rev-vdW-DF2 gives the band of the O-H stretch of OH bonded to Zr (the 2nd highest in wavenumber of 3 such; one mode per cell) at the reacting site before the step Zr-O-H* + HfCl4 → Zr-O-HfCl3* + HCl (earlier: ZrCl4 binds at O-H and loses Cl as HCl, then H2O replaces the grafted group's Cl with OH, releasing HCl (three times)) on α-cristobalite SiO2(101) with 4.9 single silanols per nm² (1.6 nm² cell) (remark: not checked against measurements) an infrared intensity (per cell, field normal to the surface) of 0.4 km/mol.